{"formula": "amorphous SiO2 with 4.1 OH per nm²", "case": "reaction O-H* + AlEt3 → O-AlEt2* + C2H6 (AlEt3 = triethylaluminium), 1.45 nm² cell, gas at 10 Pa", "xc": "transition-state theory on optB88-vdW//r2SCAN+rVV10", "remark": "r2SCAN+rVV10 missed its lab check on sticking probabilities; one patch of a glass that a learned potential made; the slab has a lower form", "log10 of the net rate per site in s⁻¹ at 150 °C, ignoring competing reactions": 4.4, "log10 of the net rate per site in s⁻¹ at 250 °C, ignoring competing reactions": 4.3, "log10 of the net rate per site in s⁻¹ at 350 °C, ignoring competing reactions": 4.3, "log10 of the net rate per site in s⁻¹ at 450 °C, ignoring competing reactions": 4.2}
{"formula": "cyclo[CCCHCHCHCH] adsorbed on Si-terminated TiSi(210) (axes b < c < a)", "xc": "rev-vdW-DF2", "shortest C–Si bond length between adsorbate and surface [angstrom]": 1.96, "shortest C–Ti bond length between adsorbate and surface [angstrom]": 2.21, "d_max(C-C) within the adsorbate [angstrom]": 1.44}
{"formula": "lone calcium adatom on suspended monolayer 1H-WS2 with a tungsten monovacancy", "xc": "HSE06+rVV10 on r2SCAN+rVV10 geometries", "remark": "not checked against measurements; leaving the opening costs more", "out-of-plane migration barrier through the layer, starting at the deepest site [eV]": 1.95}
{"formula": "In-doped polar orthorhombic ZrO2 (Pca2₁) with In on 12.5% of cation sites and charge-compensating vacancies on 3.12% of O sites", "case": "zero external stress, one special quasi-random Zr28In4O62 cell, domain-wall-free switching with interchange of the spacer and polar layers", "xc": "DFT (r2SCAN)", "remark": "not checked against measurements", "energy barrier to polarisation reversal, ΔEb [meV per formula unit]": 40.0, "E_reversed − E_initial (dopants fixed in place) [meV per formula unit]": 25.3, "Ps = ΔP/2 along the c axis [μC/cm²]": 41.4}
{"formula": "the reaction WO2I* → WO2* + I* on Si-terminated tetragonal WSi2(112)", "xc": "rev-vdW-DF2", "transition-state W–I bond length for the bond being broken [angstrom]": 3.32, "TS imaginary mode frequency with a frozen slab (absolute value) [cm^-1]": 27, "net Bader charge of the adsorbate at the transition state [e]": -1.77, "zero-point vibrational energy correction to the forward reaction barrier [eV]": -0.01}
{"formula": "monoclinic β-Ga2O3 (C2/m) with 5.56% of the O atoms replaced by S (3.2×10²¹ cm⁻³)", "case": "periodic array of neutral dopants, site beside 3 Ga (1 of them tetrahedral), at the undoped r2SCAN lattice, no spin-orbit coupling", "xc": "TASK on r2SCAN geometries", "remark": "not checked against measurements; the valence band edge is ill-defined", "computed mean energy of the lowest impurity band in the gap (above the valence band edge) [eV]": 0.32, "computed bottom of the lowest impurity band in the gap (above the valence band edge) [eV]": 0.11, "computed top of the lowest impurity band in the gap (above the valence band edge) [eV]": 0.50, "filling of the lowest impurity band in the gap [%]": 100, "share on S of the lowest impurity band in the gap [%]": 30, "share on S's neighbors of the lowest impurity band in the gap [%]": 9}
{"formula": "an isolated pair of neutral F and Cd atoms", "case": "lowest electronic state found, relative to the separate atoms", "xc": "scalar-relativistic r2SCAN", "remark": "not checked against measurements", "interaction potential at an internuclear distance of 1.1 Å [eV]": 41.12, "interaction potential at an internuclear distance of 1.2 Å [eV]": 24.20, "interaction potential at an internuclear distance of 1.3 Å [eV]": 13.35, "interaction potential at an internuclear distance of 1.4 Å [eV]": 6.523, "interaction potential at an internuclear distance of 1.5 Å [eV]": 2.322, "interaction potential at an internuclear distance of 1.6 Å [eV]": -0.190}
{"formula": "gas-phase reaction Ta(OH)4 → Ta(OH)3 + OH", "xc": "r2SCAN-D4//PBE0-D3(BJ)", "remark": "not checked against measurements", "BDE at 298 K [kJ mol⁻¹]": 449.8}
{"formula": "P21/c Hf0.5Zr0.5O2 with 6.25% of the cations replaced by Ti", "case": "epitaxial constraint: polar phase (111), biaxial strain +1%, orientation of lowest energy for this phase, 1 SQS, Hf15Zr15Ti2O64", "xc": "DFT (r2SCAN)", "remark": "not checked against measurements", "energy relative to the polar orthorhombic Pca2_1 film [meV per formula unit]": 17.0}
{"formula": "α-germanium(II) telluride", "sg": "R3m, #160", "case": "point defect K_{Ge}, chemical potentials referenced to the elemental phases", "xc": "rev-vdW-DF2 with HSE06 band edges", "remark": "not checked against measurements", "E_form (EF at midgap) [eV]": -1.25, "favored charge state for the Fermi level at the gap center [e]": -1}
{"formula": "amorphous oxide of Ga and Zn in the atomic ratio 1:5", "case": "Ga atom (neighbours O at 1.80, 1.83, 1.85 and 1.86 Å; nearest metal Zn at 2.76 Å), pristine, quenched model 1", "xc": "r2SCAN ΔSCF", "remark": "not checked against measurements; a learned potential made the glass", "Ga 2p BE shift vs. mean Ga BE of the defect-free film [eV]": -0.29}
{"formula": "reaction Si(OH)3-SiH3 + OH⁻ (Si-Si cleavage, aqueous, Si cluster model)", "case": "1 further explicit water, etchant at 1 mol/L, associative path", "xc": "DLPNO-CCSD(T)/CBS//B3LYP-D4 plus ωB97M-V/SMD solvation", "remark": "this method missed its lab check; the change with temperature is unreliable; with so few waters the separated reactants lie too high, so the etchant seems too reactive", "log10 of the Eyring rate constant per bond (s⁻¹) at 80 °C and 1 M etchant": 5.1}
{"formula": "V + Fe system (two neutral atoms in free space)", "case": "ΔE = E_pair − ΣE_atom, lowest electronic state identified", "xc": "scalar-relativistic PBE0", "remark": "not checked against measurements", "interaction potential at an internuclear distance of 1.1 Å [eV]": 27.09, "interaction potential at an internuclear distance of 1.2 Å [eV]": 13.72, "interaction potential at an internuclear distance of 1.3 Å [eV]": 6.338, "interaction potential at an internuclear distance of 1.4 Å [eV]": 2.617, "interaction potential at an internuclear distance of 1.5 Å [eV]": 0.886, "interaction potential at an internuclear distance of 1.6 Å [eV]": -0.023}
{"formula": "dipalladium silicide", "sg": "P-62m, #189", "case": "point defect v_{Si}", "xc": "DFT (r2SCAN)", "remark": "not checked against measurements; the vibrations may not be converged with the k-points; the crystal distorts easily, so it may depend on the cell; may be far off, as the crystal is nearly unstable", "attempt frequency ν* along the c axis (Vineyard) [THz]": 4.5}
{"formula": "MgO", "sg": "Fm-3m", "case": "interstitial Cu, charge +1, no free-carrier scattering, 1e20 defects/cm³", "xc": "PBEsol (partly with r2SCAN force constants) + T-matrix and Boltzmann transport", "remark": "the same calculation in r2SCAN missed its lab check on dopants that give free carriers; the defect's scattering is probably a little low; may not be converged in the phonon mesh; rough, as an atom is too loosely held to be harmonic", "kL (T = 200 K) [W/m-K]": 43.2, "kL (T = 400 K) [W/m-K]": 26.5, "kL (T = 600 K) [W/m-K]": 18.5}
{"formula": "otherwise bare Si(001)-2×1 surface with a full top layer of Ge atoms", "case": "reaction SiH4(g) → SiH3* + H* (dissociative adsorption) at the two atoms of one dimer (bare Ge and bare Ge), cell cross-section 2.36 nm² parallel to the surface", "xc": "r2SCAN+rVV10", "ZPE contribution to the surface reaction barrier Ea, referenced to the adsorbed reactant [eV]": -0.04, "ZPE contribution to the saddle-point energy relative to the separated reactants [eV]": -0.01, "ZPE correction to the adsorption energy of the unreacted adsorbed state [eV]": 0.03, "ZPE correction to the reaction energy, separated reactants → product [eV]": 0.04}